First-principles data

## NiPt (R-3m), (11-20) surface, 5.3 Å film
GGA-PBEsol results
remark: doubtful: it includes the strain energy of another functional's geometry
γ_surf: 2.74 J m⁻²

## TaMoN2 (P-3m1, no. 164), (10-10) surface plane, 9.9 Å film
rev-vdW-DF2 results
remark: doubtful: it includes the strain energy of another functional's geometry
γ_surf: 2.42 J m⁻²

## TaNbN (P31m, no. 157)
MACE-MPA-0 (machine-learned potential) results
volume per atom: 13.7 A^3/atom

## TiTaAgAl3 (Amm2, no. 38), (010) surface plane, 8.0 Å film
GGA-PBE results
calculated Eg: 0.00 eV

## NbSnS4 (P2/m, no. 10), freestanding sheet, 4 layers
DFT-LDA results
WF: 5.99 eV

## Ca2ZnP2 (I4/mmm, no. 139), Ag incorporated on the Ca sublattice (Ag(Ca)), 1 in 10
SevenNet-0 (machine-learned potential) results
energy of substitution: 3.13 eV

## PbS, freestanding sheet
GGA-PBE results
EA: 2.82 eV

## Al5P3As2 (Imm2, no. 44), (100) surface plane, 5.9 Å film
HSE06@PBE results
EA: 4.92 eV